First-principles data

* monoclinic La₂Al₃I₁₂Cl₃ (P2₁, No. 4): HSE06 hybrid DFT calculated band gap 4.13 eV